{"compound": "Ag4Au2Cu", "space_group": "Immm", "method": "EAM (force field)", "G_H [GPa]": 35.85, "E_Hill [GPa]": 98.50, "highest zone-center phonon frequency of the computed cell [1/cm]": 176.0, "Poisson's ratio (Voigt–Reuss–Hill average)": 0.374, "longitudinal acoustic velocity (polycrystalline average) [km/s]": 3.701, "polycrystalline shear wave velocity [km/s]": 1.661}
{"compound": "tetragonal Mn1 Sc1 Si1", "space_group": "P4/nmm", "method": "MACE-MPA-0 (machine-learned potential)", "G_H [GPa]": 59.23, "E_Hill [GPa]": 148.3, "elastic stiffness constant C11 [GPa]": 143.9, "elastic stiffness constant C12 [GPa]": 86.03, "elastic stiffness constant C13 [GPa]": 66.67, "elastic stiffness constant C33 [GPa]": 169.4}
{"compound": "rhombohedral Ag1 Bi6 Pt1", "space_group": "R-3", "method": "PET-MAD-S 1.6 (machine-learned potential)", "remark": "doubtful: it relaxed to a cell whose proportions differ from the given one's by over 8%", "G_H [GPa]": 11.83, "E_Hill [GPa]": 32.91, "elastic stiffness constant C11 [GPa]": 74.93, "elastic stiffness constant C12 [GPa]": 59.47, "elastic stiffness constant C13 [GPa]": 40.94, "elastic stiffness constant C33 [GPa]": 49.32}
{"compound": "tetragonal Ga2 Y1 Zn2", "space_group": "P4/nmm", "method": "SevenNet-0 (machine-learned potential)", "G_H [GPa]": 11.55, "E_Hill [GPa]": 32.93, "elastic stiffness constant C11 [GPa]": 81.48, "elastic stiffness constant C12 [GPa]": 64.73, "elastic stiffness constant C13 [GPa]": 67.94, "elastic stiffness constant C33 [GPa]": 112.8}
{"compound": "monoclinic Ca2 Cl3 O2", "space_group": "C2/m", "method": "MACE-MPA-0 (machine-learned potential)", "remark": "doubtful: it relaxed to a cell whose proportions differ from the given one's by over 8%", "G_H [GPa]": 10.85, "E_Hill [GPa]": 28.35, "Poisson's ratio (Voigt–Reuss–Hill average)": 0.307, "longitudinal acoustic velocity (polycrystalline average) [km/s]": 4.110, "polycrystalline shear wave velocity [km/s]": 2.169, "θ_D^el [K]": 255.8}
{"compound": "tetragonal Cu1 Ga1 Hg2 Te4", "space_group": "I-42m", "method": "SevenNet-0 (machine-learned potential)", "G_H [GPa]": 11.45, "E_Hill [GPa]": 31.38, "elastic stiffness constant C11 [GPa]": 49.00, "elastic stiffness constant C12 [GPa]": 34.29, "elastic stiffness constant C13 [GPa]": 36.69, "elastic stiffness constant C33 [GPa]": 52.62}
{"compound": "Mg2ZnHgTe4", "space_group": "Pm", "method": "PET-OMAD-S+D3(BJ) (machine-learned potential)", "G_H [GPa]": 12.29, "E_Hill [GPa]": 33.65, "highest zone-center phonon frequency of the computed cell [1/cm]": 280.7, "formation energy referenced to the Pmn21 phases of MgHgTe2 and MgZnTe2 [meV atom⁻¹]": 1.670, "Poisson's ratio (Voigt–Reuss–Hill average)": 0.369, "longitudinal acoustic velocity (polycrystalline average) [km/s]": 3.278}
{"compound": "Mg3BePo4", "space_group": "P-43m", "method": "HSE06 hybrid DFT", "G_H [GPa]": 14.64, "E_Hill [GPa]": 38.67, "formation energy referenced to the F-43m phases of BePo and MgPo [meV atom⁻¹]": 35.65, "Poisson's ratio (Voigt–Reuss–Hill average)": 0.321, "longitudinal acoustic velocity (polycrystalline average) [km/s]": 3.126, "polycrystalline shear wave velocity [km/s]": 1.605}
{"compound": "AuCu2InSn4", "space_group": "P-3m1", "method": "PET-OMAD-S (machine-learned potential)", "G_H [GPa]": 21.58, "E_Hill [GPa]": 58.52, "elastic stiffness constant C11 [GPa]": 94.01, "elastic stiffness constant C12 [GPa]": 53.44, "elastic stiffness constant C13 [GPa]": 53.77, "elastic stiffness constant C33 [GPa]": 98.53}
{"compound": "monoclinic F2 H2 O1 V2", "space_group": "C2/c", "method": "PET-OMat-S (machine-learned potential)", "G_H [GPa]": 32.09, "E_Hill [GPa]": 81.39, "highest zone-center phonon frequency of the computed cell [1/cm]": 1633, "Poisson's ratio (Voigt–Reuss–Hill average)": 0.268, "longitudinal acoustic velocity (polycrystalline average) [km/s]": 5.635, "polycrystalline shear wave velocity [km/s]": 3.172}
{"compound": "monoclinic As2 Ge1 Sc4 Se1", "space_group": "P2/m", "method": "SevenNet-0 (machine-learned potential)", "G_H [GPa]": 25.65, "E_Hill [GPa]": 69.49, "Poisson's ratio (Voigt–Reuss–Hill average)": 0.354}
{"compound": "orthorhombic As1 Cd1 P1 Si1", "space_group": "I2_12_12_1", "method": "r2SCAN meta-GGA", "G_H [GPa]": 38.51, "E_Hill [GPa]": 98.80, "Poisson's ratio (Voigt–Reuss–Hill average)": 0.283, "longitudinal acoustic velocity (polycrystalline average) [km/s]": 5.293, "polycrystalline shear wave velocity [km/s]": 2.913, "θ_D^el [K]": 342.2}